C20H12Ag2O4 [C2/c, monoclinic]; r2SCAN+rVV10; hole density-of-states effective mass 3.6 mₑ; valence-band effective DOS at room temperature 1.7e+20 cm⁻³; energy separation between the two highest valence bands 0.34 eV
Ba3AsBr2 [Immm, orthorhombic]; r2SCAN+rVV10; ε″ (interband, 3 eV) 3.3; ε″ (interband, 5 eV) 3.2